Within rev-vdW-DF2//r2SCAN+rVV10, the reaction SiMe2Cl2 → SiC2H6* + Cl* + Cl* (SiMe2Cl2 = dichlorodimethylsilane) on clean tungsten (110) surface (lateral cell area: 1.13 nm²) (remark: not checked against measurements) is found to have a reaction energy to the adsorbed products relative to the separated reactants (annealed surface) of -3.22 eV.

Within ωB97M(2) with measured sublimation enthalpies, iridium deposition via IrH(CO)4(g) + 2 O2(g) → Ir(s) + 4 CO2(g) + 1/2 H2(g) (remark: the same calculation in ωB97M-V missed its lab check) is found to have a Δ_rH(298 K) of -9.33 eV.